A sheet of TiPt2S2Se4 (+2% uniaxial strain along a shortest lattice vector) was studied in LDA (remark: doubtful: the k-points may have missed a band edge, or a crossing of bands), where its average electron effective mass equals 1.06 m₀.
Within r²SCAN, BiHfSrKO₆ in F-43m (+2.25% biaxial strain in the (001) plane) (remark: doubtful) is found to have an average electron effective mass of 0.35 m₀.